Calculations on an N vacancy near the interface of Si3N4 on Si(111) (1.2 Å into the amorphous Si3N4 from interface 1, at a site bonded to 3 Si, Fermi level at the VBM of Si, against N2 molecules) with hybrid DFT (HSE06) (remark: one site in one model; the defect moves or rebonds away from this site; not checked against measurements) yield an E_form(q = +1) of 2.44 eV.
With r2SCAN on HSE06 geometries, we obtain for F(O)-Nb(Hf) in baddeleyite-type hafnia (charge +1, spin 1/2, on the O site with 3 Hf at a mean 2.08 Å, about C1 symmetry, nucleus: F with 2 Hf at 2.13 to 2.25 Å and 1 Nb at 2.22 Å, part of the defect, 2.22 Å from the atom with the most spin) a net unpaired spin inside the atomic Voronoi polyhedron of 0.035 electrons.
With r2SCAN+rVV10, we obtain for 3-atom Re cluster on CH₃-covered Si(111) with full coverage of one CH₃ on each top-layer Si atom (remark: this method missed its lab check; reactions weren't searched for, so a lower one may exist) an energy difference E(surface bonds broken) − E(lowest intact form) of -1.85 eV.
Calculations on P on Si's site next to a vacancy of Si in ZrSiO4 (space group I41/amd) (in its lowest form at each charge) with DD-r2SCAN (remark: the supercell may bias an open shell's anisotropy; not checked against measurements) yield a P_min (q = 0), lowest principal value of the elastic dipole tensor Pij (P > 0 for expansion) of 1.6 eV, a second-largest principal component of the elastic dipole tensor for charge state 0 (positive if the defect expands the lattice) of 3.0 eV and a largest principal value of the elastic dipole tensor in charge state 0 (positive for lattice expansion) of 12.0 eV.
Calculations on F on O's site next to a vacancy of Hf in HfSiO4 (space group I41/amd) (charge 0, spin 1/2, about C1 symmetry, nucleus: Hf with 8 O at 1.97 to 2.39 Å, 2.39 Å from the atom with the most spin) with hybrid DFT (HSE06) (remark: this charge is never the stable one) yield a net unpaired spin inside the atomic Voronoi polyhedron of -0.008 electrons, an integrated p spin density inside the atomic PAW sphere of -0.001 electrons and a d-projected spin magnetization within the atom's PAW sphere of -0.007 electrons.
Calculations on gaseous Mo(NtBu)Cl2 (name: (tert-butylimido)dichloromolybdenum) with G0W0@ωB97X-D3(BJ)//ωB97X-D3(BJ) (remark: not checked against measurements) yield a binding energy of occupied level 1, counted from the highest, with levels of like energy grouped of 8.4 eV, a binding energy of occupied level 2, counted from the highest, with levels of like energy grouped of 9.0 eV, a binding energy of occupied level 3, counted from the highest, with levels of like energy grouped of 10.3 eV, a binding energy of occupied level 4, counted from the highest, with levels of like energy grouped of 11.0 eV, a binding energy of occupied level 5, counted from the highest, with levels of like energy grouped of 11.5 eV and a binding energy of occupied level 6, counted from the highest, with levels of like energy grouped of 11.5 eV.
Calculations on a Ga atom (neighbours O at 1.81, 1.86, 1.87 and 1.92 Å; nearest metal Ga at 3.04 Å; 4.73 Å from the defect) at an O vacancy holding one H (charge 0; as H on metal; the missing O was bonded to 1 Ga and 3 Zn; nearest metals Zn at 1.8 Å, Zn at 1.9 Å, Ga at 1.9 Å, Ga at 2.9 Å and Zn at 3.0 Å) in amorphous Ga-Zn oxide (Ga:Zn = 1:1) with LAK on r2SCAN geometries (remark: a learned potential made the glass; it may ionize in a larger cell; this form is never the stable one in HSE06) yield a Ns↑ − Ns↓ in the atom's PAW sphere of 0.006 electrons, a p component of the local spin magnetization in the PAW sphere of 0.002 electrons and a local d spin magnetization in the PAW sphere of 0.001 electrons.
Calculations on Ni3Sn4 (space group C2/m) (Ni3Sn4-type structure, axes b < c < a, β = 105°, in shear on (100) along [010], other stresses relaxed) with RPBE (remark: the same calculation in r2SCAN missed its lab check) yield a τ_ideal (true shear stress, first peak) of 7.27 GPa.